Calculated properties

At the ωB97X-D3(BJ) level, the gas-phase silylation Hf(N(CH3)2)3Cp + SiH4 → Hf(N(CH3)2)3(SiH3) + CpH shows a newly formed Hf–Si bond distance in product 1 of 2.74 Å, a Hf–Si Mayer bond order in the first product (new bond) of 0.91, a Hirshfeld partial charge on the Hf atom of the first product of 0.59 e, a r(H–C) for the bond formed in the second product of 1.11 Å and a H–C Mayer bond order in the second product (new bond) of 0.92.